Simulation summary

## MgO (space group Fm-3m), vacancy of O next to a vacancy of O, charge +1, spin 1/2, about D2h symmetry, nucleus: Mg with 5 O at 2.05 to 2.10 Å, 3.09 Å from the atom with the most spin, mean of 4 alike
HSE06 results
remark: the isotropic part lacks core polarization
isotropic part of the ²⁵Mg hyperfine tensor: -7.80 MHz
dipolar hyperfine constant b(²⁵Mg) with A∥ = a + 2b: -0.95 MHz